Ir(111)-(2×2)-O (θ = 1/4, fcc sites), surface Ir atom (bonded to H and 9 Ir; 1.2 Å below the adsorbate-free surface's top heavy atom; one of 2 alike) beside reacted GeH4 (split into GeH2 (on Ir) and 2 × H (on Ir)), coverage 0.98 per nm²
functional: r²SCAN on r²SCAN+rVV10 geometries
remark: other products may be lower
Ir Bader charge (ground state): -0.01 e
Ir Bader charge (core-hole state, incl. hole charge): -0.20 e